First-principles data

reaction in which the F⁻ anion, accompanied by the NH4⁺ cation, splits the Si–O bond of Si(CH3)(OH)2–OSi(OH)3 (a cluster model of a low-dielectric-constant organosilicate) in water, 3 further explicit waters, etchant at 1 mol/L, its parts already together, associative path by ωB97M-V/SMD//B3LYP-D4 (remark: this method missed its lab check) → gas-phase electronic part of the Gibbs energy barrier at 25 °C -46.5 kJ/mol, continuum solvation part of the Gibbs energy barrier at 25 °C 24.6 kJ/mol, zero-point part of the Gibbs energy barrier at 25 °C 17.6 kJ/mol, thermal enthalpy part of the Gibbs energy barrier at 25 °C -5.7 kJ/mol, entropic (-TΔS) part of the Gibbs energy barrier at 25 °C 68.3 kJ/mol